| Formula | Symmetry | Case | Functional | Remark | Theoretical energy band gap [eV] | experiment |
|---|---|---|---|---|---|---|
| WMoS2Te2 | #156 | +4.5% equibiaxial strain in (0001), other strain components zero | LDA | doubtful: the gap is so narrow that the bands may be crossed or inverted | 0.08 | - |
| ordered InSe0.5S0.5 | #187 | - | HSE06@PBE | - | 1.20 | - |
| aluminum tantalum oxide (AlTaO4) | #65 | (100) biaxial strain, ε = -1% | LDA | - | 1.75 | - |
| Li2NbBiO6 | R-3 | +1.5% biaxial strain in the (0001) plane | PBE | - | 1.15 | - |
| Ag-Mg compound Ag7Mg | #187 | - | r2SCAN | - | 0.00 | - |
| Ba2SI2 | #72 | - | PBE | - | 2.73 | - |
| Bi2SeS2 | - | 2D sheet | PBEsol | - | 1.24 | - |
| KSbO2S | P4mm | - | LAK | - | 0.00 | - |
| sphalerite-type CdSe | - | - | PBE0 | - | 1.92 | band gap = 1.7 eV (sphalerite, 300 K, direct) |
| rhombohedral BaTiO3 | - | ε_[0001] = -1.6%, uniaxial | r2SCANh | - | 3.39 | unstrained BaTiO3 (P4mm): band gap = 3.25 eV |
| Te | #221 | relaxed from Pmma | rev-vdW-DF2 | - | 0.00 | Te (trigonal): band gap = 0.33 eV (thermal gap) |
| ordered CsBr0.5I0.5 | #123 | (001) biaxial strain, ε = -1.5% | GW (G0W0@PBE) | - | 5.75 | - |